* NbNS (space group Immm): DFT (PBEsol) incompressibility 155 GPa
* KICl₂ (space group R-3m): DFT (PBEsol) electron effective mass 0.94 m_0